Simulation summary

Within ωB97M-V/SMD//B3LYP-D4, the aqueous cleavage of the Si-O bond of C6H18O3Si3 (SMILES C[Si]1(C)O[Si](C)(C)[O:2][Si:1](C)(C)O1, between its mapped atoms) by water (+3 explicit H2O, pure H2O, direct, no adduct) (remark: this method missed its lab check) is found to have an effective activation Gibbs energy at 25 °C (maximum rise above the lowest preceding minimum, reactants included) of 142.4 kJ/mol and a log10 of the per-bond transition state theory rate in s⁻¹ at 25 °C in pure H2O of -12.2.

Within PBE0-D3(BJ)/SMD//B3LYP-D4, the aqueous cleavage of the Ge-S bond of Ge(OH)3-SGeH3 (a cluster model of sulfur-passivated germanium) by H2O2 (keeping its O-O bond) (1 M etchant, 3 more waters treated explicitly, associative channel, distinct from the lowest-lying path found) (remark: this method missed its lab check) is found to have an effective activation Gibbs energy at 25 °C (maximum rise above the lowest preceding minimum, reactants included) of 96.8 kJ/mol.

the aqueous cleavage of the Si-O bond of SiF-O at a corner of the cage Si4O6, whose other corners bear H (a cluster model of SiO2) by HF with H3O⁺ (associative route in 1 M pre-associated etchant with 3 extra explicit solvent waters) was studied in ωB97M-V/C-PCM//B3LYP-D4 (remark: this method missed its lab check), where its effective activation Gibbs energy at 25 °C (maximum rise above the lowest preceding minimum, reactants included) equals 59.6 kJ/mol and its log10 of the Eyring rate constant per bond (s⁻¹) at 25 °C and 1 M preassociated etchant equals 2.4.

Within LC-ωPBE-D3(BJ)/SMD//B3LYP-D4, the aqueous cleavage of the Si-H bond of Si(SiH3)(CH3)(OH)-H (a cluster model of silicon with carbon) by water (associative reaction in pure water with 3 more waters included explicitly, alternative to the lowest route found) (remark: this method missed its lab check) is found to have an effective activation Gibbs energy at 25 °C (maximum rise above the lowest preceding minimum, reactants included) of 121.2 kJ/mol.